Computed values

C54 TiSi2 with As substituted on Si sites at the (131) twin boundary, substituting for Si 3.3 Å from the boundary plane, one solute atom per 0.73 nm², with a the shortest axis and c the longest by r2SCAN (remark: not checked against measurements) -> segregation energy from a substitutional site in bulk TiSi2 (negative if bound) 0.10 eV